DFT results

r2SCAN meta-GGA predicts that NiGeS (space group P213) has a ΔEf of -0.40 eV atom⁻¹.
DFT (PBEsol) gives BaTi2P2O (space group P4/mmm) a ΔEf of -1.71 eV atom⁻¹.
HSE06 hybrid DFT gives LiSiON (space group P3m1) a calculated minimum vertical gap between the valence and conduction bands of 6.57 eV.
r2SCAN meta-GGA gives 2H-silicon carbide a ΔEf of -0.29 eV atom⁻¹. In the lab, SiC (cubic, beta, F-43m) shows a formation enthalpy of -65.3 kJ/mol, or -0.338 eV/atom (298.15 K).